hydroxylated m-ZrO₂ (001) surface, bridging OH density 7.5 nm⁻², following replacement of 3.7 OH nm⁻² by Cl, 1.07 nm² cell | r2SCAN+rVV10 (remark: from a provisional projection) | mean ICOHP of the intact back bonds to O before the modification (surface Zr bonded to 1 Cl of the added atoms) -4.47 eV | mean ICOHP of the intact back bonds to O after the modification (surface Zr bonded to 1 Cl of the added atoms) -4.51 eV